Computed values

Formula & Functional & Remark & Result \\
\hline
amorphous Y90Hf5Ta5 oxide & r2SCAN with HSE06's shift & a learned potential made the glass & calculated Tauc gap 5.226 eV; refractive index at 633 nm 2.001 \\
amorphous Hf52Nb20La14Ti14 oxide & r2SCAN with HSE06's shift & a learned potential made the glass & calculated Tauc gap 4.367 eV; refractive index at 633 nm 2.156 \\
melt-quenched amorphous (Ta₂O₅)₀.₅₈₇(ZrO₂)₀.₃₃₃(SiO₂)₀.₀₇₉ & r2SCAN with HSE06's shift & a learned potential made the glass & calculated Tauc gap 4.716 eV; refractive index at 633 nm 2.064 \\
amorphous Hf54Nb24Zr22 oxide & r2SCAN with HSE06's shift & a learned potential made the glass & calculated Tauc gap 4.236 eV; refractive index at 633 nm 2.165 \\
amorphous Zr43Hf29Ta28 oxide & r2SCAN with HSE06's shift & a learned potential made the glass & calculated Tauc gap 4.797 eV; refractive index at 633 nm 2.148 \\
melt-quenched amorphous Al₀.₄₇La₀.₂₈Zr₀.₁₉Hf₀.₀₆O₀.₈₂₉N₀.₅₃ & r2SCAN with HSE06's shift & a learned potential made the glass & calculated Tauc gap 3.647 eV; refractive index at 633 nm 2.160 \\
melt-quenched amorphous Si₀.₇₈Y₀.₂₂O₀.₂₉₉N₁.₀₆₁ & r2SCAN with HSE06's shift & a learned potential made the glass & calculated Tauc gap 4.397 eV; refractive index at 633 nm 2.057 \\
melt-quenched amorphous (Al₂O₃)₀.₅(B₂O₃)₀.₅ & r2SCAN with HSE06's shift & a learned potential made the glass & calculated Tauc gap 6.912 eV; refractive index at 633 nm 1.582 \\
melt-quenched amorphous As₁₆Sb₃₁Te₅₃ & r2SCAN with HSE06's shift & a learned potential made the glass; this method failed a lab check: Tauc gap, between like materials & calculated Tauc gap 0.574 eV \\
melt-quenched amorphous Si₀.₆₂Al₀.₃₈O₀.₆₂₂N₀.₇₉₂ & r2SCAN with HSE06's shift & a learned potential made the glass & calculated Tauc gap 4.817 eV; refractive index at 633 nm 1.855 \\
melt-quenched amorphous (Al₂O₃)₀.₆₂₆(SiO₂)₀.₃₇₄ & r2SCAN with HSE06's shift & a learned potential made the glass & calculated Tauc gap 5.900 eV; refractive index at 633 nm 1.630 \\
melt-quenched amorphous (Al₂O₃)₀.₅₆(K₂O)₀.₂₆(Y₂O₃)₀.₁₈ & r2SCAN with HSE06's shift & a learned potential made the glass & calculated Tauc gap 5.238 eV; refractive index at 633 nm 1.646 \\